## SnGe2Br6 [C2/m]
Hartree-Fock results
median optical transition energy: 11.50 eV

## HfPtGe [Pnma], under biaxial strain of +1.5% in the (010) plane, other dimensions fixed
HSE06 results
theoretical electronic band gap: 0.0 eV